Computed values

Crystal; Symmetry; Functional; Magnetic moment [μB per atom]
Zr2Ni3Si; #194; PBE; 0.00
Co2NiAl; #139; PBE; 0.78